Relaxed structures from a DFT study of these cases:
- an O vacancy with added NH near the interface of amorphous SiO2 on amorphous InGaZnO4
- an O vacancy near the interface of amorphous SiO2 on amorphous InGaZnO4

They can include metastable forms and reference structures, such as a clean host or a free molecule. Learned potentials proposed many of the starting structures, and made any amorphous part.

A periodic cell (Ga20HIn20NO149Si35Zn20, charge +3, net moment 1 μB), relaxed in HSE06:
246
Lattice="11 0 0 0 11 0 0 0 26.3236" pbc="T T T"
O 6.872 4.561 0.037
O 4.752 10.294 0.043
Si 9.363 10.107 0.081
O 7.67 9.947 0.22
O 9.813 0.57 0.423
O 6.733 1.891 0.445
Zn 8.876 2.151 0.45
Zn 0.412 5.853 0.546
O 1.578 7.49 0.497
O 4.659 3.742 0.622
Ga 6.291 0.131 0.707
O 2.157 2.458 0.74
O 2.138 10.383 0.836
In 5.356 5.798 0.924
O 9.499 6.1 0.948
O 6.517 7.525 1.111
O 10.056 9.076 1.158
In 8.521 7.707 1.623
Ga 1.008 8.766 1.834
Zn 2.991 3.847 1.938
O 9.107 3.249 2.054
O 1.077 4.732 2.141
In 1.935 0.972 2.207
O 6.027 10.793 2.486
O 4.237 5.425 2.691
Zn 4.604 9.39 2.69
Ga 10.738 3.581 2.769
O 2.785 8.468 2.854
O 0.149 7.483 3.032
Zn 7.821 2.41 3.131
O 0.771 10.241 3.148
O 5.982 2.814 3.233
O 0.489 2.011 3.312
O 3.502 10.931 3.427
O 3.153 2.553 3.485
O 8.147 8.569 3.479
O 6.924 5.548 3.74
Ga 5.431 4.469 3.782
Zn 0.901 5.885 3.802
Zn 3.649 6.998 3.818
Zn 7.464 10.336 3.777
O 8.55 0.92 4.121
In 5.035 1.185 4.051
Ga 2.244 9.793 4.19
O 5.126 8.254 4.324
O 10.396 4.51 4.413
Zn 6.824 7.38 4.529
In 9.966 8.194 4.517
In 10.628 0.633 4.597
In 8.399 4.825 5.03
O 2.389 6.168 5.065
Ga 2.542 2.165 5.184
O 6.285 10.94 5.291
O 1.702 0.539 5.457
O 4.729 4.648 5.495
O 8.509 6.879 5.506
O 10.222 9.868 5.578
O 7.252 3.222 5.671
O 2.476 8.949 5.78
O 4.244 1.877 5.947
Zn 5.218 9.35 6.006
O 0.018 7.095 6.09
O 10.05 1.898 6.246
Zn 10.843 3.682 6.24
In 7.886 1.263 6.251
O 1.837 3.488 6.338
Ga 3.09 4.949 6.365
Ga 1.718 7.465 6.585
Ga 5.675 3.6 6.748
O 6.4 8.074 6.997
O 9.367 4.825 7.123
Ga 9.527 6.671 7.058
In 2.118 10.469 7.283
Zn 10.084 9.82 7.473
O 4.298 10.23 7.529
O 8.263 10.693 7.595
Ga 4.549 1.051 7.685
O 6.17 1.93 7.666
O 2.368 6.089 7.665
O 6.567 4.95 7.8
O 3.998 3.939 7.894
Ga 7.55 9.065 7.97
Zn 10.376 1.606 8.201
O 9.194 8.078 8.179
O 1.547 8.573 8.268
O 0.365 10.953 8.328
O 2.799 1.28 8.352
Zn 5.87 6.728 8.358
O 8.571 2.315 8.538
Ga 2.373 3.069 8.459
Ga 8.073 4.095 8.501
O 0.54 3.233 8.845
O 4.471 7.787 9.172
Ga 6.924 1.595 9.44
In 2.581 7.129 9.466
O 5.131 0.769 9.719
Zn 4.939 4.161 9.726
O 6.945 9.271 9.694
In 4.866 9.679 9.737
O 9.119 5.002 9.796
H 9.538 7.822 9.835
O 6.724 3.408 10.044
Zn 0.928 9.693 9.956
O 3.191 3.141 10.246
Ga 10.621 3.971 10.259
O 6.43 6.325 10.367
O 3.754 5.709 10.624
O 10.344 10.532 10.731
Ga 8.188 6.233 10.807
O 9.338 7.715 10.797
O 2.949 10.132 10.752
In 3.21 1.181 10.853
O 7.73 0.889 10.969
In 8.398 9.885 11.034
O 1.488 8.029 11.062
O 9.843 2.72 11.381
O 0.67 5.03 11.355
Zn 2.602 4.426 11.514
Ga 5.049 6.677 11.555
Ga 10.593 1.043 11.755
O 1.342 1.538 11.92
In 7.766 2.809 11.907
O 4.879 8.463 12.075
In 0.359 6.954 12.39
O 5.78 2.669 12.573
N 8.018 5.972 12.654
In 2.836 9.045 12.691
O 3.693 1.038 12.944
O 7.649 9.347 12.894
O 7.599 4.758 12.983
Zn 0.497 4.107 13.235
O 4.686 5.743 13.229
O 9.892 0.08 13.269
O 2.445 4.423 13.447
O 2.323 7.058 13.441
O 10.317 8.41 13.469
O 6.018 0.127 13.585
Si 5.139 1.502 13.554
Ga 5.827 9.188 13.612
Zn 8.423 7.703 13.676
O 1.302 10.18 13.735
Zn 7.935 0.212 13.829
O 10.438 5.645 13.755
In 1.839 1.321 13.988
O 8.287 2.148 13.962
Si 3.195 5.788 13.979
Si 10.721 9.874 14.025
O 10.958 2.526 14.062
In 5.823 4.114 14.306
O 4.097 9.304 14.493
O 6.62 7.862 14.698
O 5.017 2.337 14.906
Si 9.563 2.545 14.91
Si 9.855 5.522 15.279
O 9.268 4.036 15.462
O 8.706 6.66 15.527
O 3.463 5.718 15.559
O 10.219 9.982 15.564
O 6.436 5.327 15.715
Si 7.054 6.768 15.826
O 2.137 1.88 15.855
O 9.768 1.516 16.124
Si 4.106 9.691 16.104
O 0.121 5.741 16.212
O 5.392 10.646 16.262
O 7.876 10.829 16.455
Si 9.488 0 16.609
O 2.771 10.464 16.551
O 4.352 8.429 17.049
Si 2.491 0.98 17.132
O 4.436 3.791 17.05
Si 3.611 5.161 17.097
Si 6.498 0.229 17.269
O 6.761 7.351 17.286
O 6.319 1.827 17.422
O 2.121 4.944 17.683
Si 0.615 5.528 17.729
O 3.788 1.462 17.975
Si 4.965 2.568 17.96
Si 5.303 7.51 17.986
O 4.457 6.144 18.055
O 9.979 10.741 18.1
O 1.271 0.968 18.174
O 0.6 7.008 18.364
O 10.591 4.545 18.496
O 6.431 10.551 18.727
Si 10.932 0.708 19.009
O 10.068 2.056 19.238
O 5.339 3.132 19.428
O 5.69 8.134 19.422
O 2.607 8.136 19.676
Si 10.324 3.558 19.754
Si 1.177 7.387 19.813
Si 5.845 9.671 19.95
O 0.286 0.014 20.403
O 3.105 3.972 20.45
O 4.326 10.028 20.392
O 1.371 6.014 20.627
O 0.173 8.385 20.581
O 0.639 3.498 20.671
Si 4.687 3.877 20.691
O 9.089 4.095 20.671
O 5.202 5.405 20.873
Si 3.327 8.879 20.933
Si 1.764 4.535 21.115
Si 0.602 9.754 21.347
O 6.74 9.855 21.265
O 4.041 7.716 21.82
O 2.164 9.637 21.758
O 4.977 3.055 22.047
Si 4.982 6.434 22.098
Si 8.82 3.989 22.262
O 6.454 6.966 22.455
O 7.546 3.061 22.562
O 1.912 4.627 22.714
O 10.785 9.904 22.706
O 8.873 8.08 22.844
Si 6.737 10.415 22.799
O 6.056 0.873 22.9
Si 6.114 2.466 23.018
O 10.179 3.467 22.963
O 8.546 5.44 22.999
Si 7.85 6.903 23.214
O 8.303 10.642 23.167
O 4.342 5.57 23.343
Si 9.416 9.51 23.409
O 6.043 9.409 23.832
Si 2.904 5.036 23.899
Si 10.571 3.473 24.531
O 5.787 2.901 24.553
O 2.307 6.334 24.689
O 0.72 2.38 24.832
O 2.966 3.7 24.84
O 7.577 6.938 24.831
O 9.719 9.427 24.988
O 2.951 0.903 25.136
O 2.833 9.078 25.054
O 9.107 3.2 25.232
O 10.87 4.947 25.172
Si 2.227 2.36 25.434
In 8.682 5.264 25.6
In 6.1 8.431 25.563
Si 2.738 7.557 25.651
Si 3.151 10.457 25.878
Si 5.957 3.216 26.12
O 4.286 7.231 26.111

A periodic cell (Ga20HIn20NO149Si35Zn20, charge +3, net moment 1 μB), relaxed in HSE06:
246
Lattice="11 0 0 0 11 0 0 0 26.3236" pbc="T T T"
O 6.887 4.563 0
O 4.774 10.304 0.043
Si 9.375 10.123 0.065
O 7.685 9.959 0.226
O 9.827 0.589 0.382
O 6.747 1.9 0.444
Zn 8.883 2.165 0.449
Zn 0.442 5.864 0.508
O 1.602 7.506 0.491
O 4.678 3.751 0.608
Ga 6.308 0.143 0.717
O 2.183 2.477 0.726
O 2.155 10.402 0.834
In 5.387 5.801 0.911
O 9.531 6.114 0.915
O 6.548 7.526 1.111
O 10.085 9.103 1.142
In 8.561 7.72 1.601
Ga 1.024 8.791 1.822
Zn 3.008 3.865 1.933
O 9.108 3.281 2.038
O 1.093 4.753 2.112
In 1.962 1.002 2.204
O 6.054 10.8 2.496
Ga 10.747 3.608 2.737
O 4.262 5.438 2.681
Zn 4.634 9.404 2.7
O 2.815 8.489 2.845
O 0.153 7.521 3.026
Zn 7.839 2.446 3.14
O 5.992 2.818 3.245
O 0.788 10.258 3.151
O 0.48 2.025 3.26
O 8.172 8.586 3.449
O 3.529 10.956 3.414
O 3.157 2.578 3.487
O 6.948 5.547 3.709
Ga 5.445 4.477 3.778
Zn 0.916 5.915 3.763
Zn 3.673 7.013 3.805
Zn 7.503 10.356 3.785
O 8.561 0.956 4.123
In 5.067 1.185 4.074
Ga 2.274 9.819 4.173
O 5.152 8.263 4.343
O 10.413 4.547 4.378
Zn 6.849 7.386 4.444
In 9.979 8.239 4.521
In 10.65 0.662 4.578
In 8.425 4.867 5.024
O 2.397 6.184 5.031
Ga 2.576 2.192 5.199
O 6.321 10.937 5.306
O 1.715 0.572 5.444
O 4.752 4.657 5.495
O 8.498 6.916 5.508
O 10.108 9.938 5.579
O 7.302 3.252 5.681
O 2.485 8.991 5.766
O 4.267 1.872 5.957
Zn 5.28 9.348 6.044
O 0.025 7.148 6.079
O 10.103 1.942 6.212
Zn 10.893 3.726 6.181
In 7.932 1.271 6.265
O 1.871 3.528 6.336
Ga 3.116 4.983 6.359
Ga 1.74 7.496 6.537
Ga 5.707 3.624 6.755
O 9.448 4.886 7.106
Ga 9.531 6.749 7.07
O 6.347 8.093 7.16
In 2.138 10.513 7.275
Zn 10.037 9.867 7.49
O 2.472 6.188 7.62
O 4.307 10.218 7.556
Ga 4.585 1.045 7.716
O 6.188 1.964 7.653
O 8.171 10.733 7.714
O 6.629 4.969 7.778
O 4.034 3.986 7.924
Ga 7.561 9.047 8.102
Zn 10.471 1.665 8.162
O 9.209 8.149 8.167
O 1.547 8.624 8.245
O 0.369 10.979 8.294
O 2.83 1.317 8.352
O 8.631 2.324 8.43
Ga 8.177 4.113 8.38
Zn 5.798 6.671 8.395
Ga 2.434 3.103 8.513
O 0.592 3.249 8.897
Ga 7.032 1.593 9.362
O 4.493 7.722 9.425
In 2.473 7.223 9.461
O 5.197 0.759 9.683
Zn 5.034 4.091 9.773
O 9.044 4.927 9.839
In 4.902 9.679 9.778
O 7.002 9.168 9.87
Zn 0.958 9.769 9.941
O 6.852 3.375 10.056
O 3.302 3.174 10.293
Ga 10.553 3.933 10.274
O 5.979 5.819 10.449
O 2.976 10.19 10.739
O 3.237 5.885 10.784
O 10.434 10.603 10.769
O 7.774 0.822 10.865
In 3.334 1.214 10.931
H 7.435 7.728 10.953
Ga 7.629 5.231 11.055
O 1.402 8.174 11.126
In 8.523 9.936 11.127
N 8.163 7.102 11.326
O 9.314 7.708 11.269
O 9.851 2.665 11.436
O 0.548 5.008 11.385
Ga 4.717 6.701 11.48
Zn 2.45 4.339 11.55
Ga 10.708 1.068 11.836
O 1.423 1.695 11.974
In 7.766 2.503 12.046
O 4.833 8.476 12.085
O 5.664 2.372 12.344
In 0.327 6.954 12.383
O 7.52 4.474 12.694
In 2.781 9.088 12.716
O 3.649 0.864 13.037
O 7.696 9.437 12.994
Zn 0.3 4.092 13.18
O 4.537 5.689 13.169
O 9.922 0.089 13.297
Si 5.104 1.415 13.542
O 2.284 4.383 13.502
O 2.242 7.052 13.474
O 10.445 8.453 13.627
Ga 5.789 9.147 13.597
O 5.99 0.06 13.697
O 10.254 5.672 13.692
O 1.355 10.299 13.797
Zn 8.578 7.992 13.93
In 5.85 4.137 13.982
Si 3.08 5.743 13.985
Zn 7.894 0.112 14.15
In 1.88 1.465 14.054
O 8.247 2.024 14.109
O 10.906 2.528 14.131
Si 10.797 9.958 14.096
O 6.624 7.731 14.52
O 4.077 9.229 14.526
O 5.03 2.425 14.771
Si 9.524 2.534 14.995
Si 9.786 5.511 15.241
O 9.189 4.039 15.47
O 8.64 6.659 15.491
O 6.402 5.214 15.558
O 3.411 5.702 15.556
O 10.26 10.061 15.631
Si 6.965 6.663 15.712
O 2.117 1.933 15.95
Si 4.065 9.66 16.115
O 0.061 5.735 16.165
O 9.764 1.573 16.262
O 5.385 10.575 16.288
O 7.881 10.836 16.405
O 2.753 10.483 16.535
Si 9.497 0.041 16.68
O 4.377 3.74 17.056
Si 3.562 5.115 17.073
O 6.646 7.295 17.142
O 4.257 8.413 17.091
Si 2.472 0.971 17.178
Si 6.486 0.202 17.264
O 6.286 1.793 17.399
O 2.064 4.913 17.654
Si 0.571 5.523 17.683
Si 5.246 7.464 17.949
O 3.779 1.419 18.026
Si 4.943 2.543 17.963
O 4.412 6.095 18.042
O 1.246 0.905 18.214
O 9.913 10.746 18.184
O 0.584 7.005 18.321
O 10.544 4.557 18.471
O 6.503 10.515 18.714
Si 10.905 0.71 19.067
O 10.062 2.072 19.263
O 5.35 3.112 19.42
O 5.734 8.087 19.359
O 2.616 8.128 19.623
Si 10.315 3.584 19.747
Si 1.18 7.39 19.762
Si 5.881 9.618 19.913
O 4.358 9.992 20.321
O 3.119 3.979 20.442
O 0.255 0.036 20.47
O 0.189 8.403 20.531
O 0.645 3.528 20.642
O 1.38 6.03 20.593
Si 4.701 3.864 20.681
O 9.09 4.123 20.675
O 5.234 5.386 20.859
Si 3.345 8.863 20.878
Si 1.775 4.556 21.093
O 6.751 9.802 21.244
Si 0.623 9.741 21.346
O 2.197 9.633 21.709
O 4.061 7.701 21.766
O 4.985 3.038 22.037
Si 5.001 6.424 22.072
Si 8.828 3.986 22.265
O 6.469 6.959 22.439
O 7.556 3.053 22.553
O 1.916 4.656 22.693
O 10.844 9.829 22.733
O 8.892 8.056 22.83
Si 6.773 10.396 22.767
O 6.09 0.854 22.86
Si 6.127 2.447 23.001
O 10.192 3.458 22.95
O 8.547 5.426 23.024
O 8.348 10.626 23.097
Si 7.854 6.897 23.213
O 4.352 5.574 23.32
Si 9.44 9.484 23.393
O 6.095 9.406 23.825
Si 2.913 5.049 23.881
O 5.796 2.87 24.541
Si 10.591 3.47 24.518
O 2.33 6.346 24.684
O 0.743 2.379 24.817
O 2.98 3.709 24.816
O 7.582 6.946 24.828
O 9.7 9.418 24.979
O 2.977 0.913 25.13
O 10.896 4.947 25.147
O 2.858 9.091 25.052
O 9.13 3.202 25.223
Si 2.249 2.37 25.421
In 8.703 5.267 25.579
Si 2.764 7.569 25.647
In 6.124 8.445 25.567
Si 3.173 10.47 25.879
Si 5.97 3.216 26.102
O 4.312 7.241 26.106

A periodic cell (Ga20HIn20NO149Si35Zn20, charge +2), relaxed in HSE06:
246
Lattice="11 0 0 0 11 0 0 0 26.3236" pbc="T T T"
O 6.878 4.587 0.019
Si 9.345 10.128 0.043
O 4.765 10.339 0.01
O 7.658 9.989 0.208
O 9.812 0.602 0.28
O 6.721 1.926 0.432
Zn 8.873 2.173 0.428
Zn 0.447 5.876 0.478
O 1.576 7.544 0.498
O 4.649 3.795 0.577
Ga 6.282 0.171 0.711
O 2.157 2.516 0.681
O 2.161 10.45 0.824
In 5.379 5.825 0.943
O 9.544 6.13 0.893
O 6.572 7.527 1.107
O 10.056 9.14 1.145
In 8.587 7.714 1.625
Ga 0.984 8.807 1.843
Zn 2.97 3.898 1.913
O 9.055 3.339 1.97
O 1.057 4.789 2.095
In 1.953 1.05 2.182
O 6.04 10.792 2.479
Ga 10.688 3.649 2.699
O 4.219 5.457 2.679
Zn 4.608 9.413 2.709
O 2.774 8.51 2.841
O 0.085 7.548 3.043
O 0.397 2.041 3.147
Zn 7.771 2.526 3.083
O 0.754 10.295 3.111
O 5.91 2.834 3.183
O 3.084 2.578 3.417
O 8.15 8.581 3.444
O 3.53 10.965 3.416
O 6.916 5.538 3.672
Zn 7.543 10.382 3.737
Ga 5.399 4.484 3.785
Zn 0.864 5.931 3.763
Zn 3.606 7.024 3.817
O 8.533 1.028 4.02
In 5.079 1.177 4.08
Ga 2.234 9.87 4.152
O 10.343 4.579 4.343
O 5.122 8.246 4.319
Zn 6.82 7.374 4.388
In 10.61 0.694 4.503
In 9.934 8.243 4.577
O 2.336 6.194 5.037
In 8.363 4.869 5.056
Ga 2.559 2.224 5.159
O 6.381 10.937 5.267
O 1.67 0.61 5.367
O 4.713 4.699 5.495
O 8.432 6.916 5.519
O 9.863 10.024 5.517
O 7.219 3.249 5.586
O 2.191 8.993 5.71
O 4.266 1.952 5.897
Zn 5.343 9.323 5.999
O 10.074 1.962 6.135
Zn 10.843 3.762 6.147
O 10.95 7.131 6.121
In 7.92 1.3 6.202
O 1.802 3.564 6.214
Ga 3.066 4.966 6.374
Ga 1.678 7.469 6.547
Ga 5.611 3.542 6.708
O 9.356 4.867 7.136
Ga 9.448 6.724 7.102
O 6.343 8.082 7.202
O 4.186 10.22 7.217
In 2.1 10.524 7.214
Zn 9.909 9.936 7.426
O 6.178 1.912 7.552
O 2.497 6.221 7.621
Ga 4.617 0.917 7.702
O 6.535 4.875 7.817
O 3.961 3.958 7.912
O 7.989 10.787 7.85
Zn 10.523 1.708 8.092
O 9.193 8.205 8.116
Ga 7.511 9.023 8.207
O 0.305 10.966 8.184
O 2.862 1.262 8.307
O 8.67 2.269 8.333
O 1.582 8.624 8.284
Zn 5.827 6.634 8.417
Ga 8.056 4.002 8.5
Ga 2.487 3.01 8.624
O 0.638 3.222 8.913
Ga 7.164 1.27 9.182
O 5.34 0.52 9.503
In 2.578 7.234 9.473
O 4.593 7.72 9.515
Zn 5.145 4.016 9.719
Zn 0.823 9.617 9.823
O 6.861 3.114 9.926
O 9.02 4.869 9.882
O 7.124 8.983 10.003
In 5.112 9.583 10.209
O 3.398 3.107 10.333
Ga 10.572 3.901 10.29
O 6.109 5.74 10.478
O 7.847 0.647 10.814
O 3.329 5.837 10.763
O 10.534 10.593 10.753
O 1.516 8.206 11.111
O 3.278 10.23 11.054
In 3.565 1.244 11.198
Ga 7.798 5.395 11.194
O 9.503 7.67 11.205
In 8.686 9.787 11.192
O 9.85 2.598 11.381
O 0.595 4.984 11.373
Zn 2.5 4.321 11.537
Ga 4.816 6.638 11.469
H 7.578 7.631 11.491
Ga 10.787 1.063 11.817
In 7.66 2.398 11.857
N 8.357 7.079 11.857
O 1.499 1.69 12.04
O 5.504 1.99 12.146
O 4.988 8.393 12.165
In 0.309 7.003 12.304
O 7.452 4.321 12.62
In 2.826 9.08 12.819
O 7.749 9.464 13.05
Zn 0.399 4.12 13.203
O 4.616 5.691 13.197
O 10.008 0.069 13.276
O 3.625 0.854 13.381
O 2.363 4.384 13.499
O 2.29 7.043 13.452
Si 5.143 1.365 13.616
O 10.313 5.668 13.685
Zn 8.581 7.796 13.734
O 10.48 8.416 13.679
Ga 5.867 9.129 13.697
O 6.018 0.019 13.838
O 1.38 10.255 13.904
O 8.271 2.013 13.994
Si 3.138 5.752 13.978
Zn 7.969 0.113 14.084
O 10.921 2.561 14.132
In 6.002 4.282 14.097
Si 10.809 9.918 14.127
In 1.798 1.419 14.159
O 6.678 7.744 14.626
O 4.115 9.179 14.598
O 5.321 2.507 14.703
Si 9.498 2.542 14.925
Si 9.833 5.502 15.225
O 9.155 4.051 15.403
O 8.734 6.672 15.542
O 3.461 5.718 15.557
O 10.245 10.083 15.647
O 6.477 5.291 15.722
Si 7.085 6.735 15.827
O 2.085 1.923 16.052
O 0.13 5.645 16.141
O 9.719 1.596 16.215
Si 4.077 9.655 16.171
O 5.353 10.62 16.356
O 7.868 10.842 16.453
O 2.757 10.462 16.613
Si 9.477 0.069 16.674
O 4.395 3.727 17.033
Si 3.623 5.13 17.07
O 4.313 8.416 17.153
Si 6.492 0.215 17.301
Si 2.478 0.953 17.255
O 6.754 7.373 17.255
O 6.301 1.808 17.448
O 2.132 4.956 17.683
Si 0.621 5.522 17.669
Si 4.952 2.555 17.983
O 4.508 6.081 18.039
Si 5.312 7.474 18
O 3.793 1.431 18.076
O 9.916 10.786 18.177
O 1.286 0.87 18.331
O 0.595 7.022 18.274
O 10.589 4.574 18.472
O 6.504 10.519 18.751
Si 10.89 0.722 19.094
O 10.067 2.101 19.252
O 5.344 3.161 19.429
O 5.732 8.088 19.438
O 2.609 8.151 19.607
Si 10.323 3.608 19.741
Si 1.17 7.414 19.723
Si 5.878 9.634 19.948
O 4.351 10.012 20.34
O 0.151 0.054 20.522
O 3.103 4 20.462
O 0.173 8.423 20.491
O 9.082 4.15 20.646
O 1.361 6.052 20.554
O 0.635 3.549 20.662
Si 4.685 3.891 20.694
O 5.21 5.414 20.872
Si 3.322 8.887 20.869
Si 1.758 4.593 21.093
Si 0.586 9.745 21.344
O 6.746 9.834 21.276
O 2.166 9.666 21.68
O 4.013 7.723 21.775
O 4.97 3.051 22.04
Si 4.97 6.458 22.078
Si 8.808 4.008 22.233
O 6.434 6.999 22.438
O 7.544 3.062 22.512
O 1.887 4.74 22.689
O 8.859 8.063 22.804
O 10.84 9.781 22.752
Si 6.774 10.419 22.797
O 6.09 0.876 22.895
O 10.17 3.484 22.923
Si 6.121 2.472 23.002
O 8.509 5.441 22.984
O 8.355 10.638 23.117
Si 7.824 6.907 23.201
O 4.334 5.607 23.328
Si 9.422 9.469 23.398
O 6.096 9.421 23.842
Si 2.894 5.084 23.885
O 5.804 2.925 24.531
Si 10.569 3.489 24.49
O 2.326 6.363 24.724
O 0.724 2.398 24.771
O 2.965 3.719 24.772
O 7.566 6.945 24.815
O 9.662 9.363 24.982
O 2.959 0.935 25.093
O 10.88 4.963 25.12
O 2.843 9.114 25.05
O 9.108 3.221 25.195
Si 2.228 2.389 25.386
In 8.685 5.277 25.584
In 6.13 8.463 25.588
Si 2.756 7.603 25.672
Si 3.163 10.502 25.864
Si 5.953 3.252 26.1
O 4.301 7.282 26.142

A periodic cell (Ga20HIn20NO149Si35Zn20, charge +2), relaxed in HSE06:
246
Lattice="11 0 0 0 11 0 0 0 26.3236" pbc="T T T"
O 6.869 4.543 -0.001
Si 9.347 10.089 0.097
O 7.657 9.935 0.229
O 9.801 0.551 0.438
O 6.726 1.871 0.438
Zn 8.86 2.134 0.475
O 1.564 7.476 0.498
O 4.66 3.725 0.595
Zn 0.407 5.821 0.559
Ga 6.277 0.117 0.719
O 2.16 2.451 0.723
O 2.168 10.391 0.826
In 5.352 5.773 0.918
O 9.493 6.065 0.943
O 6.527 7.487 1.102
O 10.035 9.045 1.162
In 8.522 7.665 1.644
Zn 2.962 3.83 1.946
Ga 0.979 8.718 1.866
O 9.05 3.226 2.08
In 1.902 0.958 2.197
O 1.035 4.698 2.152
O 5.989 10.751 2.485
O 4.21 5.394 2.675
Zn 4.556 9.361 2.722
Ga 10.686 3.555 2.789
O 2.734 8.438 2.869
O 0.088 7.434 3.037
O 0.74 10.215 3.115
Zn 7.775 2.38 3.174
O 5.925 2.772 3.205
O 0.424 1.968 3.288
O 3.465 10.899 3.426
O 3.084 2.516 3.463
O 8.115 8.534 3.489
O 6.896 5.51 3.733
Ga 5.402 4.431 3.775
Zn 0.846 5.84 3.826
Zn 3.601 6.96 3.821
Zn 7.406 10.293 3.809
O 8.498 0.874 4.142
In 4.993 1.15 4.059
Ga 2.187 9.796 4.208
O 5.084 8.209 4.33
O 10.348 4.48 4.43
Zn 6.778 7.337 4.522
In 9.922 8.14 4.544
In 10.575 0.603 4.602
In 8.355 4.797 5.064
O 2.338 6.138 5.06
Ga 2.48 2.135 5.173
O 6.217 10.888 5.298
O 1.65 0.496 5.427
O 4.677 4.608 5.471
O 8.449 6.855 5.526
O 7.187 3.188 5.63
O 10.297 9.805 5.573
O 2.45 8.92 5.778
O 4.172 1.825 5.912
Zn 5.144 9.306 6.031
O 10.964 7.049 6.13
In 7.845 1.262 6.289
O 10.016 1.859 6.251
O 1.781 3.473 6.304
Zn 10.791 3.646 6.301
Ga 3.048 4.918 6.363
Ga 1.675 7.445 6.593
Ga 5.631 3.602 6.754
O 9.315 4.791 7.142
Ga 9.458 6.63 7.091
O 6.288 8.04 7.068
In 2.036 10.434 7.288
Zn 10.037 9.729 7.461
O 8.251 10.615 7.495
O 6.08 1.9 7.623
O 4.233 10.187 7.568
Ga 4.456 1.025 7.662
O 6.541 4.971 7.739
O 2.386 6.094 7.657
O 3.937 3.894 7.865
Ga 7.457 9.063 7.985
O 2.697 1.254 8.25
Zn 10.289 1.542 8.237
O 9.081 8.029 8.192
O 1.513 8.539 8.261
O 0.279 10.883 8.336
O 8.466 2.277 8.463
Ga 2.3 3.023 8.451
Ga 7.99 4.082 8.544
Zn 5.89 6.709 8.477
O 0.459 3.2 8.801
Ga 6.779 1.647 9.421
O 4.47 7.745 9.427
In 2.51 7.11 9.485
O 5.014 0.817 9.708
Zn 4.837 4.138 9.727
O 6.867 9.425 9.677
H 9.223 7.777 9.791
In 4.783 9.72 9.783
O 9.026 4.917 9.86
O 6.63 3.446 9.957
Zn 0.859 9.714 10.025
O 3.118 3.099 10.209
Ga 10.577 3.956 10.247
O 6.462 6.348 10.454
O 3.699 5.654 10.572
O 9.295 8.115 10.722
O 2.865 10.197 10.792
O 10.355 10.699 10.787
O 7.647 0.97 10.893
In 3.216 1.217 10.994
In 8.363 10.06 10.999
O 1.454 8.05 11.069
Ga 7.997 5.751 11.242
O 0.689 4.987 11.287
O 9.867 2.717 11.443
Ga 4.953 6.798 11.405
Zn 2.57 4.394 11.506
N 9.211 7.086 11.745
Ga 10.668 1.099 11.911
In 7.775 2.744 11.95
O 4.839 8.58 12.043
O 1.383 1.709 12.056
O 5.704 2.554 12.387
In 0.279 6.932 12.384
O 7.561 4.677 12.645
In 2.793 9.061 12.74
O 7.688 9.558 12.889
O 3.688 1.018 13.062
Zn 0.458 4.038 13.129
O 4.63 5.817 13.116
O 9.973 0.124 13.399
O 2.432 4.412 13.435
O 2.286 7.064 13.427
Zn 8.601 7.917 13.49
Ga 5.841 9.254 13.548
Si 5.155 1.55 13.561
O 6.018 0.177 13.696
O 10.437 5.551 13.741
O 10.534 8.483 13.679
O 1.414 10.319 13.826
Si 3.177 5.795 13.932
Zn 7.959 0.22 14.01
O 8.301 2.141 14.028
In 5.921 4.248 13.972
In 1.893 1.449 14.12
O 10.962 2.561 14.178
Si 10.853 9.965 14.164
O 6.696 7.796 14.378
O 4.131 9.289 14.509
O 5.112 2.537 14.808
Si 9.549 2.59 14.991
Si 9.845 5.53 15.239
O 8.714 6.705 15.352
O 9.217 4.077 15.525
O 6.438 5.344 15.543
O 3.483 5.726 15.509
Si 7.065 6.783 15.604
O 10.385 10.107 15.713
O 2.149 1.982 16.002
Si 4.112 9.713 16.099
O 0.077 5.798 16.214
O 9.749 1.608 16.253
O 5.424 10.628 16.289
O 7.924 10.848 16.421
O 2.797 10.53 16.531
Si 9.53 0.073 16.689
Si 3.64 5.171 17.039
O 6.728 7.456 17.026
O 4.408 3.772 17.069
O 4.289 8.463 17.078
Si 2.514 1.002 17.209
Si 6.541 0.237 17.257
O 6.335 1.829 17.402
O 2.143 5.026 17.649
Si 0.625 5.575 17.701
Si 5.343 7.527 17.872
O 3.827 1.449 18.05
Si 4.99 2.574 17.959
O 4.543 6.139 17.971
O 9.933 10.792 18.206
O 1.299 0.908 18.261
O 0.598 7.045 18.368
O 10.636 4.575 18.502
O 6.532 10.567 18.722
Si 10.939 0.726 19.088
O 10.106 2.095 19.283
O 5.812 8.114 19.309
O 5.398 3.142 19.421
O 2.646 8.142 19.651
Si 10.362 3.604 19.763
Si 1.212 7.408 19.799
Si 5.931 9.632 19.895
O 4.409 9.988 20.329
O 3.144 3.98 20.43
O 0.272 0.048 20.499
O 1.421 6.04 20.617
O 0.229 8.412 20.589
O 0.672 3.532 20.684
Si 4.725 3.871 20.678
O 9.126 4.144 20.682
O 5.241 5.396 20.879
Si 3.384 8.88 20.895
Si 1.811 4.561 21.101
O 6.797 9.796 21.237
Si 0.661 9.762 21.38
O 2.242 9.667 21.725
O 4.09 7.715 21.789
O 4.997 3.036 22.033
Si 5.02 6.431 22.094
Si 8.844 3.994 22.265
O 6.495 6.958 22.445
O 7.564 3.066 22.542
O 1.956 4.649 22.698
O 6.12 0.848 22.843
O 8.922 8.059 22.848
O 10.883 9.839 22.772
Si 6.806 10.389 22.759
Si 6.141 2.441 22.992
O 10.19 3.45 22.969
O 8.566 5.429 23.035
O 8.38 10.628 23.096
Si 7.878 6.903 23.226
O 4.375 5.584 23.35
Si 9.468 9.489 23.412
O 6.133 9.395 23.817
Si 2.933 5.041 23.898
O 5.803 2.853 24.532
Si 10.582 3.451 24.538
O 2.325 6.327 24.694
O 0.74 2.362 24.815
O 2.982 3.693 24.822
O 7.592 6.942 24.837
O 2.828 9.069 25.049
O 9.703 9.421 24.999
O 2.972 0.9 25.113
O 9.126 3.171 25.246
O 10.883 4.926 25.172
Si 2.246 2.353 25.422
In 8.685 5.243 25.587
In 6.113 8.433 25.569
Si 2.736 7.553 25.662
Si 3.163 10.454 25.864
Si 5.957 3.193 26.099
O 4.284 7.235 26.128
O 4.772 10.28 26.314
